Computed values

Calculations on C2H6O2S in Cmcm with LDA yield a computed Eg (direct) of 6.498 eV.